Relaxed structures from a DFT study of these cases, among others:
- the reaction O(surface) + 2 HF(g) → 2 F(surface) + H2O(g) on initially bare α-Al2O3(1-102), after replacing 0.8 O per nm² by 2 F each
- the reaction O(surface) + F2(g) → 2 F(surface) + 1/2 O2(g) on initially bare α-Al2O3(1-102), after replacing 0.8 O per nm² by 2 F each
- the reaction O(surface) + 2 HF(g) → 2 F(surface) + H2O(g) on initially bare α-Al2O3(1-102), after replacing 1.6 O per nm² by 2 F each
- the reaction O(surface) + F2(g) → 2 F(surface) + 1/2 O2(g) on initially bare α-Al2O3(1-102), after replacing 1.6 O per nm² by 2 F each
- the removal of one surface atom as AlF3(g) on initially bare α-Al2O3(1-102), after replacing 1.6 O per nm² by 2 F each
- the reaction O(surface) + 2 HF(g) → 2 F(surface) + H2O(g) on initially bare α-Al2O3(1-102), after replacing 4.1 O per nm² by 2 F each
- the reaction O(surface) + F2(g) → 2 F(surface) + 1/2 O2(g) on initially bare α-Al2O3(1-102), after replacing 4.1 O per nm² by 2 F each
- the removal of one surface atom as AlF3(g) on initially bare α-Al2O3(1-102), after replacing 4.1 O per nm² by 2 F each

They can include metastable forms and reference structures, such as a clean host or a free molecule. Learned potentials proposed many of the starting structures, and made any amorphous part.

The surface at one coverage (Al60F2O89), relaxed in r2SCAN+rVV10 with the first 50 atoms held:
151
Lattice="10.7983 0 0 0.6738 11.2722 0 0 0 28" pbc="T T F"
O 1.942 0.214 2
O 6.597 0.615 2
O 8.556 2.468 2
O 2.412 2.869 2
O 4.371 4.723 2
O 9.026 5.123 2
O 10.985 6.977 2
O 4.841 7.378 2
O 6.8 9.231 2
O 0.657 9.632 2
Al 8.32 0.701 2.405
Al 1.066 1.7 2.405
Al 4.136 2.955 2.405
Al 7.68 3.955 2.405
Al 10.75 5.21 2.405
Al 3.495 6.209 2.405
Al 6.565 7.464 2.405
Al 10.109 8.464 2.405
Al 2.38 9.719 2.405
Al 5.924 10.718 2.405
O 10.227 0.906 2.92
O 4.373 1.151 2.92
O 6.042 3.16 2.92
O 10.987 3.405 2.92
O 1.858 5.415 2.92
O 6.802 5.66 2.92
O 8.472 7.669 2.92
O 2.617 7.914 2.92
O 4.287 9.924 2.92
O 9.231 10.169 2.92
Al 2.884 0.315 3.686
Al 6.163 1.457 3.686
Al 9.498 2.569 3.686
Al 1.979 3.712 3.686
Al 5.314 4.824 3.686
Al 8.592 5.966 3.686
Al 1.129 7.078 3.686
Al 4.408 8.221 3.686
Al 7.743 9.333 3.686
Al 11.021 10.475 3.686
O 7.975 1.323 4.135
O 1.775 1.754 4.135
O 3.791 3.577 4.135
O 8.389 4.008 4.135
O 10.404 5.831 4.135
O 4.204 6.263 4.135
O 6.22 8.086 4.135
O 10.818 8.517 4.135
O 2.035 10.34 4.135
O 6.633 10.772 4.135
O 5.49 1.727 5.411
O 10.096 2.151 5.411
O 1.302 3.981 5.411
O 5.909 4.409 5.413
O 7.914 6.235 5.414
O 1.72 6.659 5.409
O 3.735 8.489 5.409
O 8.335 8.912 5.415
O 10.344 10.74 5.411
O 4.155 11.169 5.412
Al 8.594 0.922 5.804
Al 1.108 2.049 5.804
Al 4.41 3.182 5.801
Al 7.72 4.307 5.805
Al 11.019 5.434 5.803
Al 3.532 6.569 5.799
Al 6.834 7.692 5.807
Al 10.145 8.819 5.803
Al 2.657 9.941 5.804
Al 5.964 11.069 5.806
O 7.098 0.089 6.497
O 1.236 0.342 6.495
O 2.915 2.352 6.494
O 7.85 2.599 6.497
O 9.524 4.605 6.499
O 3.665 4.86 6.5
O 5.338 6.862 6.505
O 10.273 7.11 6.499
O 1.156 9.112 6.493
O 6.089 9.362 6.507
Al 3.04 0.643 7.193
Al 6.356 1.765 7.186
Al 9.66 2.894 7.186
Al 2.166 4.024 7.186
Al 5.468 5.156 7.193
Al 8.773 6.287 7.193
Al 1.272 7.407 7.184
Al 4.607 8.534 7.216
Al 7.899 9.651 7.201
Al 11.215 10.78 7.194
O 4.854 0.549 7.575
O 9.463 0.966 7.58
O 0.67 2.8 7.58
O 5.273 3.228 7.58
O 7.278 5.051 7.584
O 1.09 5.48 7.585
O 3.082 7.314 7.557
O 7.683 7.73 7.595
O 9.71 9.553 7.584
O 3.52 9.983 7.586
O 2.375 0.958 8.85
O 6.975 1.368 8.853
O 8.999 3.192 8.856
O 2.792 3.636 8.855
O 4.796 5.475 8.874
O 9.396 5.885 8.86
O 0.631 7.694 8.866
O 5.161 8.096 8.924
O 7.218 9.948 8.859
O 1.038 10.376 8.856
Al 3.683 6.945 9.243
Al 5.451 0.12 9.297
Al 8.787 1.229 9.307
Al 1.266 2.377 9.308
Al 4.583 3.453 9.289
Al 7.909 4.629 9.292
Al 0.421 5.753 9.312
Al 6.955 8.008 9.334
Al 10.308 9.131 9.314
Al 2.854 10.233 9.318
O 6.406 3.781 10.045
O 4.63 10.605 10.043
O 10.574 1.545 10.073
O 4.73 1.791 10.074
O 0.546 4.049 10.072
O 2.255 6.061 10.095
O 7.127 6.288 10.09
O 8.817 8.299 10.079
O 2.992 8.504 10.104
O 9.578 10.8 10.067
Al 5.574 5.393 10.537
Al 3.082 0.985 10.591
Al 6.628 1.971 10.588
Al 9.703 3.243 10.591
Al 2.454 4.25 10.588
Al 9.058 6.51 10.592
Al 1.341 7.76 10.617
Al 7.94 9.989 10.591
Al 0.687 11.005 10.585
Al 4.817 8.973 10.919
O 6.392 0.209 10.982
O 8.349 2.079 10.987
O 2.219 2.485 10.987
O 4.188 4.329 10.991
O 8.823 4.734 10.983
O 10.79 6.581 10.989
O 6.591 8.818 10.983
O 11.248 9.239 10.989
O 2.404 11.097 10.963
F 4.713 6.873 11.084
F 4.257 9.161 12.478

The surface at one coverage (Al60F4O88), relaxed in r2SCAN+rVV10 with the first 50 atoms held:
152
Lattice="10.7983 0 0 0.6738 11.2722 0 0 0 28" pbc="T T F"
O 1.942 0.214 2
O 6.597 0.615 2
O 8.556 2.468 2
O 2.412 2.869 2
O 4.371 4.723 2
O 9.026 5.123 2
O 10.985 6.977 2
O 4.841 7.378 2
O 6.8 9.231 2
O 0.657 9.632 2
Al 8.32 0.701 2.405
Al 1.066 1.7 2.405
Al 4.136 2.955 2.405
Al 7.68 3.955 2.405
Al 10.75 5.21 2.405
Al 3.495 6.209 2.405
Al 6.565 7.464 2.405
Al 10.109 8.464 2.405
Al 2.38 9.719 2.405
Al 5.924 10.718 2.405
O 10.227 0.906 2.92
O 4.373 1.151 2.92
O 6.042 3.16 2.92
O 10.987 3.405 2.92
O 1.858 5.415 2.92
O 6.802 5.66 2.92
O 8.472 7.669 2.92
O 2.617 7.914 2.92
O 4.287 9.924 2.92
O 9.231 10.169 2.92
Al 2.884 0.315 3.686
Al 6.163 1.457 3.686
Al 9.498 2.569 3.686
Al 1.979 3.712 3.686
Al 5.314 4.824 3.686
Al 8.592 5.966 3.686
Al 1.129 7.078 3.686
Al 4.408 8.221 3.686
Al 7.743 9.333 3.686
Al 11.021 10.475 3.686
O 7.975 1.323 4.135
O 1.775 1.754 4.135
O 3.791 3.577 4.135
O 8.389 4.008 4.135
O 10.404 5.831 4.135
O 4.204 6.263 4.135
O 6.22 8.086 4.135
O 10.818 8.517 4.135
O 2.035 10.34 4.135
O 6.633 10.772 4.135
O 5.48 1.726 5.415
O 10.09 2.152 5.405
O 1.307 3.975 5.407
O 5.908 4.405 5.418
O 7.915 6.231 5.41
O 1.729 6.662 5.408
O 3.735 8.494 5.411
O 8.341 8.915 5.41
O 10.345 10.738 5.41
O 4.149 11.177 5.415
Al 8.594 0.926 5.806
Al 1.091 2.063 5.798
Al 4.411 3.186 5.808
Al 7.72 4.304 5.808
Al 11.024 5.426 5.796
Al 3.54 6.549 5.808
Al 6.842 7.686 5.802
Al 10.149 8.811 5.804
Al 2.652 9.954 5.801
Al 5.961 11.081 5.803
O 7.092 0.098 6.5
O 1.231 0.355 6.505
O 2.909 2.36 6.517
O 7.837 2.592 6.473
O 9.531 4.601 6.493
O 3.665 4.847 6.519
O 5.345 6.854 6.499
O 10.277 7.102 6.505
O 1.159 9.114 6.496
O 6.095 9.367 6.494
Al 3.024 0.658 7.204
Al 6.366 1.776 7.207
Al 9.619 2.895 7.199
Al 2.18 4.003 7.22
Al 5.51 5.144 7.205
Al 8.765 6.249 7.202
Al 1.286 7.413 7.174
Al 4.597 8.539 7.167
Al 7.909 9.664 7.176
Al 11.202 10.794 7.194
O 4.841 0.547 7.584
O 9.462 0.966 7.575
O 0.645 2.825 7.572
O 5.268 3.222 7.604
O 7.307 5.035 7.601
O 1.109 5.475 7.553
O 3.096 7.319 7.571
O 7.708 7.732 7.577
O 9.712 9.559 7.581
O 3.514 9.998 7.578
O 8.964 3.129 8.843
O 5.211 8.143 8.842
O 7.243 9.949 8.847
O 2.336 0.984 8.879
O 6.966 1.371 8.882
O 4.809 5.438 8.86
O 9.425 5.865 8.868
O 0.588 7.673 8.877
O 1.03 10.335 8.857
O 2.734 3.614 8.953
Al 0.433 5.745 9.212
Al 5.468 0.097 9.264
Al 1.096 2.427 9.296
Al 4.547 3.518 9.31
Al 3.73 6.905 9.278
Al 7.014 8.012 9.282
Al 10.315 9.168 9.303
Al 2.826 10.225 9.285
Al 8.905 1.371 9.371
Al 8.03 4.515 9.424
O 2.217 6.134 10.004
O 7.157 6.318 10.047
O 4.644 10.555 10.026
O 10.62 1.423 10.058
O 4.671 1.805 10.08
O 6.437 3.789 10.138
O 0.614 4.099 10.105
O 8.836 8.33 10.065
O 2.984 8.561 10.069
O 9.575 10.831 10.115
Al 3.112 0.903 10.524
Al 8.986 6.58 10.534
Al 6.513 1.976 10.552
Al 5.556 5.495 10.58
Al 1.364 7.742 10.573
Al 4.876 8.751 10.588
Al 7.947 10.037 10.583
Al 0.703 10.996 10.607
Al 2.447 4.444 10.718
O 6.336 0.22 10.984
F 8.193 2 11.041
O 4.185 4.327 10.984
O 4.653 6.981 10.97
O 6.601 8.851 10.973
O 11.261 9.202 10.994
O 2.445 11.067 10.998
F 2.266 2.395 11.099
O 8.863 4.884 11.104
O 10.768 6.475 11.06
Al 10.547 4.61 11.674
F 1.616 4.781 12.234
F 10.307 3.653 13.008

The surface at one coverage (Al60F10O85), relaxed in r2SCAN+rVV10 with the first 50 atoms held:
155
Lattice="10.7983 0 0 0.6738 11.2722 0 0 0 28" pbc="T T F"
O 1.942 0.214 2
O 6.597 0.615 2
O 8.556 2.468 2
O 2.412 2.869 2
O 4.371 4.723 2
O 9.026 5.123 2
O 10.985 6.977 2
O 4.841 7.378 2
O 6.8 9.231 2
O 0.657 9.632 2
Al 8.32 0.701 2.405
Al 1.066 1.7 2.405
Al 4.136 2.955 2.405
Al 7.68 3.955 2.405
Al 10.75 5.21 2.405
Al 3.495 6.209 2.405
Al 6.565 7.464 2.405
Al 10.109 8.464 2.405
Al 2.38 9.719 2.405
Al 5.924 10.718 2.405
O 10.227 0.906 2.92
O 4.373 1.151 2.92
O 6.042 3.16 2.92
O 10.987 3.405 2.92
O 1.858 5.415 2.92
O 6.802 5.66 2.92
O 8.472 7.669 2.92
O 2.617 7.914 2.92
O 4.287 9.924 2.92
O 9.231 10.169 2.92
Al 2.884 0.315 3.686
Al 6.163 1.457 3.686
Al 9.498 2.569 3.686
Al 1.979 3.712 3.686
Al 5.314 4.824 3.686
Al 8.592 5.966 3.686
Al 1.129 7.078 3.686
Al 4.408 8.221 3.686
Al 7.743 9.333 3.686
Al 11.021 10.475 3.686
O 7.975 1.323 4.135
O 1.775 1.754 4.135
O 3.791 3.577 4.135
O 8.389 4.008 4.135
O 10.404 5.831 4.135
O 4.204 6.263 4.135
O 6.22 8.086 4.135
O 10.818 8.517 4.135
O 2.035 10.34 4.135
O 6.633 10.772 4.135
O 5.482 1.724 5.404
O 10.09 2.153 5.394
O 1.299 3.992 5.405
O 5.915 4.411 5.413
O 7.91 6.232 5.422
O 1.72 6.664 5.415
O 3.737 8.479 5.417
O 8.348 8.921 5.411
O 10.358 10.74 5.407
O 4.147 11.16 5.413
Al 8.609 0.918 5.806
Al 1.088 2.052 5.804
Al 4.394 3.172 5.786
Al 7.733 4.311 5.801
Al 11.006 5.447 5.811
Al 3.523 6.558 5.802
Al 6.846 7.697 5.812
Al 10.17 8.829 5.808
Al 2.663 9.94 5.801
Al 5.952 11.066 5.795
O 7.09 0.095 6.508
O 1.246 0.344 6.521
O 2.907 2.341 6.485
O 7.834 2.603 6.467
O 9.509 4.61 6.512
O 3.661 4.849 6.521
O 5.343 6.839 6.491
O 10.268 7.117 6.515
O 1.175 9.111 6.507
O 6.091 9.364 6.503
Al 3.004 0.658 7.231
Al 6.375 1.773 7.165
Al 9.633 2.884 7.201
Al 2.116 4.015 7.182
Al 5.495 5.15 7.164
Al 8.755 6.298 7.218
Al 1.279 7.411 7.215
Al 4.62 8.505 7.201
Al 7.936 9.642 7.183
Al 11.227 10.809 7.235
O 0.638 2.805 7.547
O 5.276 3.228 7.541
O 4.832 0.571 7.562
O 9.448 0.977 7.56
O 7.271 5.059 7.643
O 1.076 5.495 7.579
O 3.095 7.302 7.592
O 7.701 7.76 7.595
O 9.746 9.572 7.576
O 3.548 9.972 7.592
O 8.909 3.131 8.835
O 2.663 3.573 8.832
O 7.266 9.953 8.847
O 2.385 0.95 8.947
O 6.881 1.409 8.891
O 4.748 5.34 8.941
O 9.393 5.849 8.89
O 0.631 7.687 8.907
O 5.194 8.02 8.853
O 1.105 10.344 8.894
Al 4.36 3.508 9.048
Al 5.524 0.06 9.151
Al 1.204 2.478 9.338
Al 8.052 4.548 9.334
Al 0.427 5.753 9.301
Al 3.759 6.97 9.289
Al 10.374 9.184 9.285
Al 2.93 10.18 9.294
Al 8.913 1.416 9.398
Al 6.904 8.186 9.388
F 0.456 4.085 9.88
F 2.244 6.079 9.915
O 10.659 1.456 9.96
O 4.657 10.699 9.994
O 9.579 10.901 9.992
O 7.213 6.5 10.095
O 8.887 8.4 10.075
O 4.649 2.153 10.165
O 2.938 8.472 10.188
O 6.464 3.942 10.259
Al 5.778 5.592 10.431
Al 6.465 2.078 10.541
Al 9.057 6.656 10.526
Al 3.235 1.073 10.623
Al 8.125 10.051 10.718
Al 11.401 11.077 10.655
Al 1.222 7.795 10.809
O 6.154 0.208 10.95
F 2.092 2.324 11.035
O 10.773 6.523 10.964
O 11.203 9.309 11.007
F 2.416 11.017 11.017
F 8.726 4.94 11.057
O 4.526 6.576 11.116
O 6.693 9.014 11.079
O 8.12 1.889 11.163
Al 5.5 10.264 11.614
Al 3.788 8.008 11.809
F 3.938 0.596 12.184
F 10.273 0.449 12.326
F 2.193 7.481 12.332
F 8.675 10.546 12.416
Al 8.618 0.937 12.527
O 4.499 9.28 12.606
F 8.244 1.526 14.008

The surface at one coverage (Al60F10O85), relaxed in r2SCAN+rVV10 with the first 50 atoms held:
155
Lattice="10.7983 0 0 0.6738 11.2722 0 0 0 28" pbc="T T F"
O 1.942 0.214 2
O 6.597 0.615 2
O 8.556 2.468 2
O 2.412 2.869 2
O 4.371 4.723 2
O 9.026 5.123 2
O 10.985 6.977 2
O 4.841 7.378 2
O 6.8 9.231 2
O 0.657 9.632 2
Al 8.32 0.701 2.405
Al 1.066 1.7 2.405
Al 4.136 2.955 2.405
Al 7.68 3.955 2.405
Al 10.75 5.21 2.405
Al 3.495 6.209 2.405
Al 6.565 7.464 2.405
Al 10.109 8.464 2.405
Al 2.38 9.719 2.405
Al 5.924 10.718 2.405
O 10.227 0.906 2.92
O 4.373 1.151 2.92
O 6.042 3.16 2.92
O 10.987 3.405 2.92
O 1.858 5.415 2.92
O 6.802 5.66 2.92
O 8.472 7.669 2.92
O 2.617 7.914 2.92
O 4.287 9.924 2.92
O 9.231 10.169 2.92
Al 2.884 0.315 3.686
Al 6.163 1.457 3.686
Al 9.498 2.569 3.686
Al 1.979 3.712 3.686
Al 5.314 4.824 3.686
Al 8.592 5.966 3.686
Al 1.129 7.078 3.686
Al 4.408 8.221 3.686
Al 7.743 9.333 3.686
Al 11.021 10.475 3.686
O 7.975 1.323 4.135
O 1.775 1.754 4.135
O 3.791 3.577 4.135
O 8.389 4.008 4.135
O 10.404 5.831 4.135
O 4.204 6.263 4.135
O 6.22 8.086 4.135
O 10.818 8.517 4.135
O 2.035 10.34 4.135
O 6.633 10.772 4.135
O 5.483 1.734 5.414
O 10.09 2.149 5.402
O 1.298 3.981 5.41
O 5.911 4.413 5.42
O 7.918 6.234 5.416
O 1.72 6.662 5.412
O 3.742 8.483 5.405
O 8.343 8.916 5.416
O 10.344 10.738 5.414
O 4.152 11.169 5.403
Al 8.59 0.931 5.811
Al 1.097 2.059 5.806
Al 4.395 3.188 5.815
Al 7.724 4.309 5.804
Al 11.025 5.432 5.809
Al 3.528 6.547 5.799
Al 6.845 7.682 5.8
Al 10.161 8.812 5.803
Al 2.663 9.943 5.792
Al 5.955 11.085 5.798
O 7.086 0.101 6.507
O 1.242 0.342 6.513
O 2.902 2.34 6.482
O 7.835 2.599 6.476
O 9.527 4.606 6.502
O 3.651 4.853 6.51
O 5.353 6.857 6.519
O 10.27 7.108 6.51
O 1.162 9.111 6.5
O 6.1 9.365 6.51
Al 3.013 0.675 7.21
Al 6.349 1.812 7.2
Al 9.655 2.889 7.189
Al 2.144 4.003 7.221
Al 5.488 5.123 7.206
Al 8.783 6.261 7.214
Al 1.272 7.396 7.202
Al 4.615 8.516 7.178
Al 7.918 9.669 7.165
Al 11.207 10.797 7.191
O 3.55 9.98 7.54
O 4.829 0.56 7.557
O 9.456 0.959 7.57
O 0.648 2.786 7.569
O 5.25 3.247 7.613
O 7.301 5.057 7.61
O 1.098 5.49 7.598
O 3.1 7.324 7.554
O 7.708 7.743 7.589
O 9.717 9.558 7.596
O 8.957 3.12 8.818
O 6.944 1.348 8.887
O 2.682 3.524 8.851
O 4.792 5.466 8.859
O 9.397 5.85 8.902
O 0.64 7.683 8.882
O 5.196 8.128 8.937
O 7.209 9.956 8.857
O 1.06 10.352 8.858
O 2.369 0.875 8.955
Al 5.435 0.131 9.2
Al 3.664 6.908 9.228
Al 2.878 10.227 9.189
Al 8.056 4.527 9.299
Al 6.998 8.05 9.266
Al 10.376 9.09 9.282
Al 8.929 1.404 9.356
Al 1.218 2.482 9.377
Al 4.342 3.608 9.369
Al 0.51 5.768 9.379
F 0.457 4.07 9.921
O 10.647 1.438 10.049
O 4.709 1.887 10.036
O 2.979 8.607 10.036
O 4.643 10.592 10.034
O 6.531 3.865 10.101
O 2.258 6.123 10.094
O 7.157 6.449 10.137
O 8.801 8.384 10.064
O 9.559 10.899 10.078
Al 6.496 2.088 10.485
Al 5.662 5.478 10.516
Al 8.029 10.052 10.508
Al 11.398 11.015 10.534
Al 9.04 6.597 10.556
Al 3.231 0.971 10.66
Al 4.723 8.703 10.746
Al 1.359 7.774 10.838
O 6.302 0.22 11.029
F 8.154 2 11.029
F 2.146 2.28 11.034
O 10.736 6.596 10.981
O 11.223 9.289 10.989
O 4.298 4.422 11.052
F 8.723 4.89 11.053
O 4.576 6.875 11.068
O 6.544 9.057 11.12
F 2.364 11.046 11.076
Al 3.149 5.69 11.68
Al 5.892 10.547 12.21
F 3.998 0.637 12.255
F 2.289 7.324 12.263
F 4.474 9.425 12.367
F 2.598 4.941 13.044
F 6.739 10.536 13.621

The surface at one coverage (Al60F16O82), relaxed in r2SCAN+rVV10 with the first 50 atoms held:
158
Lattice="10.7983 0 0 0.6738 11.2722 0 0 0 28" pbc="T T F"
O 1.942 0.214 2
O 6.597 0.615 2
O 8.556 2.468 2
O 2.412 2.869 2
O 4.371 4.723 2
O 9.026 5.123 2
O 10.985 6.977 2
O 4.841 7.378 2
O 6.8 9.231 2
O 0.657 9.632 2
Al 8.32 0.701 2.405
Al 1.066 1.7 2.405
Al 4.136 2.955 2.405
Al 7.68 3.955 2.405
Al 10.75 5.21 2.405
Al 3.495 6.209 2.405
Al 6.565 7.464 2.405
Al 10.109 8.464 2.405
Al 2.38 9.719 2.405
Al 5.924 10.718 2.405
O 10.227 0.906 2.92
O 4.373 1.151 2.92
O 6.042 3.16 2.92
O 10.987 3.405 2.92
O 1.858 5.415 2.92
O 6.802 5.66 2.92
O 8.472 7.669 2.92
O 2.617 7.914 2.92
O 4.287 9.924 2.92
O 9.231 10.169 2.92
Al 2.884 0.315 3.686
Al 6.163 1.457 3.686
Al 9.498 2.569 3.686
Al 1.979 3.712 3.686
Al 5.314 4.824 3.686
Al 8.592 5.966 3.686
Al 1.129 7.078 3.686
Al 4.408 8.221 3.686
Al 7.743 9.333 3.686
Al 11.021 10.475 3.686
O 7.975 1.323 4.135
O 1.775 1.754 4.135
O 3.791 3.577 4.135
O 8.389 4.008 4.135
O 10.404 5.831 4.135
O 4.204 6.263 4.135
O 6.22 8.086 4.135
O 10.818 8.517 4.135
O 2.035 10.34 4.135
O 6.633 10.772 4.135
O 5.482 1.733 5.411
O 10.088 2.15 5.402
O 1.304 3.982 5.402
O 5.913 4.41 5.425
O 7.925 6.232 5.412
O 1.72 6.67 5.407
O 3.74 8.481 5.408
O 8.335 8.917 5.407
O 10.353 10.743 5.403
O 4.148 11.168 5.405
Al 8.598 0.93 5.806
Al 1.088 2.059 5.804
Al 4.402 3.186 5.804
Al 7.736 4.32 5.811
Al 11.024 5.434 5.8
Al 3.526 6.548 5.801
Al 6.851 7.674 5.802
Al 10.149 8.823 5.792
Al 2.666 9.943 5.796
Al 5.951 11.079 5.793
O 7.083 0.102 6.496
O 1.239 0.345 6.527
O 2.909 2.337 6.478
O 7.838 2.601 6.474
O 9.534 4.609 6.515
O 3.662 4.848 6.515
O 5.351 6.848 6.522
O 10.277 7.122 6.523
O 1.162 9.123 6.519
O 6.09 9.362 6.511
Al 3.016 0.671 7.218
Al 6.365 1.793 7.188
Al 9.642 2.889 7.217
Al 2.149 3.995 7.196
Al 5.504 5.13 7.208
Al 1.272 7.413 7.207
Al 4.605 8.507 7.19
Al 7.891 9.668 7.17
Al 11.213 10.806 7.203
Al 8.801 6.266 7.255
O 1.095 5.492 7.549
O 9.704 9.576 7.531
O 3.535 9.977 7.55
O 4.836 0.555 7.554
O 9.448 0.957 7.568
O 0.649 2.798 7.56
O 5.265 3.234 7.611
O 7.313 5.064 7.61
O 3.092 7.316 7.558
O 7.716 7.739 7.584
O 8.913 3.122 8.84
O 2.691 3.526 8.832
O 6.952 1.336 8.885
O 4.77 5.406 8.901
O 0.585 7.733 8.93
O 5.179 8.084 8.912
O 7.257 9.942 8.863
O 1.026 10.308 8.937
O 2.379 0.878 8.955
O 9.458 5.866 8.951
Al 5.468 0.075 9.174
Al 10.262 9.143 9.177
Al 2.874 10.268 9.211
Al 4.364 3.533 9.264
Al 8.099 4.597 9.341
Al 0.504 5.695 9.268
Al 3.658 6.86 9.253
Al 7.015 8.026 9.284
Al 8.897 1.389 9.369
Al 1.245 2.459 9.359
F 0.462 4.063 9.915
O 10.638 1.46 9.956
O 4.759 1.883 10.05
O 2.165 6.173 9.961
O 7.173 6.342 10.046
O 4.642 10.589 10.001
O 6.554 3.889 10.124
O 8.89 8.329 10.053
O 3.011 8.613 10.057
O 9.609 10.762 10.051
Al 6.539 2.152 10.45
Al 5.672 5.458 10.508
Al 1.502 7.702 10.619
Al 11.383 11.114 10.612
Al 4.869 8.883 10.663
Al 8.039 9.874 10.739
Al 3.3 0.963 10.767
F 6.232 0.108 10.896
Al 8.888 6.638 10.871
O 6.601 8.819 10.941
F 2.128 2.267 10.992
F 4.369 4.277 11.019
F 10.77 6.585 11.039
F 2.337 10.96 11.029
F 8.815 4.839 11.055
O 4.631 6.844 11.092
F 11.322 9.162 11.102
O 8.092 1.763 11.181
F 10.212 0.266 12.302
F 3.818 0.718 12.329
F 2.138 7.444 12.323
F 8.565 7.127 12.429
F 4.293 8.922 12.419
F 8.562 10.427 12.392
Al 8.559 0.795 12.549
Al 3.841 7.244 12.615
F 8.279 1.375 14.044
F 4.212 6.434 13.972

The surface at one coverage (Al60F16O82), relaxed in r2SCAN+rVV10 with the first 50 atoms held:
158
Lattice="10.7983 0 0 0.6738 11.2722 0 0 0 28" pbc="T T F"
O 1.942 0.214 2
O 6.597 0.615 2
O 8.556 2.468 2
O 2.412 2.869 2
O 4.371 4.723 2
O 9.026 5.123 2
O 10.985 6.977 2
O 4.841 7.378 2
O 6.8 9.231 2
O 0.657 9.632 2
Al 8.32 0.701 2.405
Al 1.066 1.7 2.405
Al 4.136 2.955 2.405
Al 7.68 3.955 2.405
Al 10.75 5.21 2.405
Al 3.495 6.209 2.405
Al 6.565 7.464 2.405
Al 10.109 8.464 2.405
Al 2.38 9.719 2.405
Al 5.924 10.718 2.405
O 10.227 0.906 2.92
O 4.373 1.151 2.92
O 6.042 3.16 2.92
O 10.987 3.405 2.92
O 1.858 5.415 2.92
O 6.802 5.66 2.92
O 8.472 7.669 2.92
O 2.617 7.914 2.92
O 4.287 9.924 2.92
O 9.231 10.169 2.92
Al 2.884 0.315 3.686
Al 6.163 1.457 3.686
Al 9.498 2.569 3.686
Al 1.979 3.712 3.686
Al 5.314 4.824 3.686
Al 8.592 5.966 3.686
Al 1.129 7.078 3.686
Al 4.408 8.221 3.686
Al 7.743 9.333 3.686
Al 11.021 10.475 3.686
O 7.975 1.323 4.135
O 1.775 1.754 4.135
O 3.791 3.577 4.135
O 8.389 4.008 4.135
O 10.404 5.831 4.135
O 4.204 6.263 4.135
O 6.22 8.086 4.135
O 10.818 8.517 4.135
O 2.035 10.34 4.135
O 6.633 10.772 4.135
O 5.485 1.724 5.414
O 10.086 2.158 5.403
O 1.305 3.981 5.409
O 5.906 4.415 5.416
O 7.92 6.228 5.411
O 1.724 6.663 5.412
O 3.738 8.479 5.41
O 8.34 8.92 5.409
O 10.343 10.742 5.411
O 4.155 11.173 5.402
Al 8.585 0.938 5.813
Al 1.089 2.065 5.803
Al 4.418 3.183 5.803
Al 7.712 4.3 5.801
Al 11.03 5.426 5.798
Al 3.531 6.548 5.799
Al 6.851 7.683 5.796
Al 10.15 8.817 5.802
Al 2.659 9.948 5.792
Al 5.962 11.088 5.804
O 7.088 0.1 6.528
O 1.237 0.353 6.503
O 2.912 2.349 6.48
O 7.821 2.595 6.483
O 9.53 4.607 6.507
O 3.665 4.857 6.517
O 5.347 6.858 6.527
O 10.282 7.106 6.521
O 1.16 9.111 6.502
O 6.1 9.364 6.514
Al 3.03 0.68 7.196
Al 9.637 2.889 7.212
Al 2.174 3.991 7.22
Al 5.476 5.142 7.229
Al 8.793 6.244 7.209
Al 1.277 7.411 7.196
Al 4.606 8.524 7.18
Al 7.907 9.673 7.195
Al 11.198 10.815 7.185
Al 6.358 1.78 7.254
O 7.717 7.724 7.549
O 3.536 9.986 7.517
O 4.841 0.548 7.579
O 9.442 0.974 7.564
O 0.645 2.812 7.577
O 5.266 3.24 7.592
O 7.293 5.049 7.598
O 1.122 5.491 7.575
O 3.088 7.319 7.583
O 9.712 9.549 7.574
O 8.899 3.138 8.826
O 1.054 10.347 8.836
O 2.337 0.9 8.918
O 2.719 3.547 8.861
O 4.776 5.416 8.931
O 9.448 5.851 8.908
O 0.609 7.66 8.939
O 5.169 8.121 8.916
O 7.223 9.892 8.909
O 6.905 1.345 8.969
Al 3.734 6.89 9.247
Al 6.986 8.026 9.188
Al 2.868 10.273 9.153
Al 5.478 0.083 9.254
Al 4.449 3.565 9.265
Al 7.925 4.506 9.302
Al 0.517 5.737 9.266
Al 10.31 9.126 9.27
Al 8.849 1.407 9.37
Al 1.199 2.491 9.365
F 0.458 4.113 9.931
O 10.611 1.454 10.013
O 4.659 1.889 10.047
O 7.152 6.365 9.971
O 8.806 8.311 10.039
O 2.982 8.672 10.045
O 4.59 10.592 9.973
O 9.56 10.869 10
O 6.379 3.829 10.124
O 2.184 6.185 10.138
Al 8.914 6.566 10.504
Al 11.357 11.034 10.508
Al 3.178 0.995 10.606
Al 6.416 2.072 10.74
Al 1.451 7.916 10.695
Al 5.762 5.5 10.822
Al 4.705 8.852 10.787
Al 8.148 10.001 10.764
F 6.526 8.651 10.918
O 6.187 0.021 11.025
F 8.151 1.937 11.03
F 2.08 2.308 10.988
F 8.708 4.881 11.025
O 11.195 9.283 10.952
F 2.319 11.06 11.036
F 4.128 4.459 11.096
F 10.63 6.569 11.062
O 4.479 6.911 11.062
Al 3.063 5.908 11.754
F 3.704 0.793 12.284
F 2.145 7.434 12.253
F 4.915 9.677 12.336
F 5.913 1.934 12.441
F 6.273 5.45 12.404
F 8.488 9.741 12.374
Al 5.31 0.126 12.616
F 2.583 5.023 13.043
F 6.391 11.069 14.153
